| formula | symmetry | system | method | remark | highest optical phonon frequency at Γ [1/cm] |
|---|---|---|---|---|---|
| Ge₅Si | Imm2 | under biaxial strain of +1% in the (001) plane | SevenNet-0 (machine-learned potential) | without LO-TO splitting | 304 |
| La3ScC | Pm-3m | - | PBEsol | without LO-TO splitting | 144 |
| Ge₄S₅Te₃ | Cm | - | PET-OMat-S (machine-learned potential) | doubtful: it relaxed to a cell whose proportions differ from the given one's by over 8%; without LO-TO splitting | 316 |
| Mg₂Co₃Ni₃C₂ | P4mm | - | MACE-MPA-0 (machine-learned potential) | without LO-TO splitting | 537 |
| K₅ClBr₄ | I4/mmm | - | PBEsol+D3 | without LO-TO splitting | 162 |
| TiRe₃S₄Te₄ | R3m | - | PET-MAD-S 1.6 (machine-learned potential) | without LO-TO splitting | 407 |
| SbWAs₃ | R3̄c | - | PET-MAD-S 1.6 (machine-learned potential) | without LO-TO splitting | 274 |
| BiTiO₃ | R3̄c | - | PBEsol | without LO-TO splitting | 642 |